Computed values

At the PBE level, the PbSiGe2 (11-20) surface [P3m1, trigonal] (4.2 Å slab) shows an ionization potential of 4.71 eV.